First-principles data

Calculations on a sheet of ZrS2 (two layers, parallel, S over S) with PBE+D3(BJ) yield a binding energy of the two layers of 0.269 J/m².
Calculations on CsRbSn2Br6 [P4/mmm] (1 + 1 superlattice) with r2SCAN (remark: doubtful: it includes the strain energy of another functional's geometry) yield a formation energy of -1.4 eV per atom.
Calculations on ordered Sn0.5Ge0.5Se2 [P-3m1] ((1+1) SL) with r²SCAN+rVV10 (remark: doubtful: it includes the strain energy of another functional's geometry) yield a formation energy of -0.3 eV per atom.
With r2SCAN, we obtain for LiAl3 [I4/mmm] a density of 2.286 g/cm³, a mean distance to the nearest neighbour of 2.822 Å, a lattice constant a of 4.008 Å, a lattice constant c of 7.949 Å and a mean distance from Al to its 12 nearest neighbours of 2.826 Å.
With LDA, we obtain for Bi2FeO6Sc [R3] ((2+2) SL) a volume of 13 Å³ per atom.
With PBEsol, we obtain for Cd2MgS2Se2Zn [P3m1] ((3+3) SL) a mean electron effective mass of 0.13 electron masses.
With PBE+D3(BJ), we obtain for a 2D slab of tungsten disulfide (WS2) (bilayer, parallel stacking, S over S) a binding energy of the two layers of 0.356 J/m².
Calculations on GeSi3Ta2Ti2 [Pmm2] ((2+2) SL) with PBEsol yield a formation energy of -0.4 eV per atom.
Calculations on GePt2SiTi2 [P-4m2] with PBE yield a volume of 18 Å³ per atom.
With LDA, we obtain for a 2D slab of indium monotelluride (InTe) a calculated band gap of 1.5 eV.
Calculations on BaCaO6Zr2 [Amm2] with r2SCAN yield a calculated band gap of 3.9 eV.
With MACE-MPA-0 (machine-learned potential), we obtain for Cu2MgSi [P6_3/mmc] a formation energy of 0.0 eV per atom.